Computed values

TM predicts that La₃Cu₄Al₂In₂ intermetallic in Fmm2 has a calculated Eg of 0.0 eV.
r2SCAN predicts that the (010) face of zirconium niobium silicide ZrNbSi in Pnma (5.4 Å film) has an average distance from each atom to its closest neighbor of 2.645 Å, a slab thickness d between the centres of the outermost atoms of 3.788 Å and a minimum interatomic distance of 2.577 Å.
r2SCAN+rVV10 gives the (110) surface of Co2V2O7 in C2/m (9.8 Å film) a VBM depth below vacuum of 6.5 eV.
SevenNet-l3i5 (machine-learned potential) gives Bi₃Zn₂Ti₂La₄AsO₄ in Fmm2 a formation enthalpy of -1.7 eV atom⁻¹.